DFT results

r2SCAN meta-GGA run on Ga3Al4P3As4 [R3m, no. 160] finished: harmonic average of the effective mass of holes over crystal directions = 0.266 mₑ
optB88-vdW run on Ca2AuP [R3m, no. 160] (remark: doubtful: the gap is so narrow that the bands may be inverted) finished: harmonic average of the effective mass of holes over crystal directions = 1.156 mₑ
HSE06 hybrid DFT run on K3NaAg2Te3 [Amm2, no. 38] finished: harmonic average of the effective mass of holes over crystal directions = 0.308 mₑ
r2SCAN+D3(BJ)-ATM run on Sb2OSSe [C2/m, no. 12] finished: harmonic average of the effective mass of holes over crystal directions = 0.945 mₑ